First-principles data

[rev-vdW-DF2] the reaction AlCpCl2* → AlCpCl* + Cl* on Al-terminated Al3Ti(110) (remark: this method puts whole depositions too far uphill): surface reaction energy ΔE, each adsorbate in its own cell = 0.20 eV
[rev-vdW-DF2//r2SCAN+rVV10] Ru(0001), with a quarter layer of O in hcp hollows (2×2), reaction MoO2Cl2 → MoO2Cl* + Cl* (dissociative adsorption), 1.01 nm² cell (remark: not checked against measurements): E_rxn (product vs. separated reactants) = -2.00 eV, best-site reaction energy, separated reactants to product (best of the sites found) = -2.25 eV
[optB88-vdW//rev-vdW-DF2] elementary step *Mo(acac)2 → *Mo(acac) + *acac on the Mo(110) facet, acac: acetylacetonate (remark: this method puts whole depositions too far uphill): surface reaction energy ΔE, each adsorbate in its own cell = 0.12 eV
[rev-vdW-DF2] dissociation of adsorbed AlH2 into AlH* and H* on Al-terminated Al3Ta(110) (remark: this method puts whole depositions too far uphill): surface reaction energy ΔE, each adsorbate in its own cell = 0.62 eV
[r2SCAN+rVV10//rev-vdW-DF2] decomposition of adsorbed CH3OH to adsorbed CH3 and adsorbed OH on the Pt(111) surface (remark: not checked against measurements): surface reaction energy ΔE, each adsorbate in its own cell = 0.08 eV
[rev-vdW-DF2] reaction chain-C6* → 2 CCC* on Al/Ni-terminated NiAl(110), chain-C6: a chain of bare carbon atoms (remark: not checked against measurements): surface reaction energy ΔE, each adsorbate in its own cell = 0.64 eV
[HSE06-D3(BJ)//r2SCAN+rVV10] amorphous SiO2 with 4.1 OH per nm², reaction triazole → C2H2N3* + H* (by N-H scission, opening one of the surface's Si-O bonds; triazole = 1,2,4-triazole), 1.45 nm² cell (remark: not checked against measurements; one patch of a glass that a learned potential made; the slab has a lower form): energy of the adsorbed products relative to the separated reactants = -0.07 eV
[RPBE//r2SCAN+rVV10] fluorinated α-Al2O3(0001) with 15.3 F/nm², ligand transfer F* + AlCl3 → Cl* + AlFCl2, which hands Cl to a top Al atom (originally bonded to 3 O and 3 F), 1.37 nm² cell (remark: not checked against measurements; a surface atom is also pulled from its site; the product has a lower form): overall reaction energy, separated reactants to separated products = 1.75 eV, ΔE_des of the gaseous product = 0.69 eV
[RPBE//rev-vdW-DF2] surface reaction BCl_ads + H_ads → HCl_ads + B_ads on W(110) (remark: not checked against measurements): surface reaction energy ΔE, each adsorbate in its own cell = 1.89 eV
[rev-vdW-DF2] reaction Mo((CH3)3CN)* → Mo* + (CH3)3CN* on Si-terminated tetragonal MoSi2(112) (remark: this method puts whole depositions too far uphill): surface reaction energy ΔE, each adsorbate in its own cell = 0.26 eV
[RPBE//rev-vdW-DF2] acac* + HCOOH* → Hacac* + HCOO* on Ir(111), Hacac: acetylacetone (enol), acac: acetylacetonate (remark: not checked against measurements): surface reaction energy ΔE, each adsorbate in its own cell = -0.28 eV
[ωB97M-V//r2SCAN+rVV10] amorphous HfO2 with 6.7 OH/nm², reaction O-H* + Ru(EtCp)2 → O-Ru(EtCp)* + EtCpH (Ru(EtCp)2 = bis(ethylcyclopentadienyl)ruthenium) at a full inhibitor layer of bis(dimethylamino)dimethylsilane (bound by SiMe2(NMe2)2 + H* → SiC4H12N* + C2H7N; 1.7 per nm²), 1.19 nm² cell (remark: not checked against measurements; a surface atom is drawn up, over an unknown barrier; one patch of a glass that a learned potential made): energy of the adsorbed products relative to the separated reactants = 2.65 eV
[rev-vdW-DF2] CH4* formation via H* + Pt(CH3)* → CH4* + Pt* on silicon-terminated PtSi(011) (axis convention b < a < c) (remark: this method puts whole depositions too far uphill): surface reaction energy ΔE, each adsorbate in its own cell = 0.54 eV
[optB88-vdW//r2SCAN+rVV10] amorphous Si3N4 with surface densities of 4.3 NH2 and 4.3 NH per nm², reaction N-H* + HfCl4 → N-HfCl3* + HCl at a full inhibitor layer of butylamine (bound by BuNH2 → C4H11N*; 1.7 per nm²), less one molecule per cell,, 1.16 nm² cell (remark: not checked against measurements; its edge-sharing tetrahedra may be unusually reactive; one patch of a glass that a learned potential made; the slab has a lower form): overall reaction energy, separated reactants to separated products = -0.92 eV
[rev-vdW-DF2] H-transfer step H2O2(ad) + hfac(ad) → OOH(ad) + hfacH(ad) on the (111) facet of Rh, Hhfac: hexafluoroacetylacetone (enol), hfac: hexafluoroacetylacetonate (remark: not checked against measurements; a bond is so stretched that an adsorbate may be little more than its pieces): surface reaction energy ΔE, each adsorbate in its own cell = -0.19 eV
[r2SCAN+rVV10] otherwise clean Si(001)-(2×1) with one subsurface Sn atom directly below the reaction site, reaction H* + H* → H2(g) (recombinative desorption) at the two atoms of one dimer (Si-H and Si-H), 2.36 nm² cell (remark: not checked against measurements): overall reaction energy, products separated = 2.07 eV, reaction energy ΔE before by-product desorption, products adsorbed = 2.02 eV, energy of desorption of the gaseous product = 0.05 eV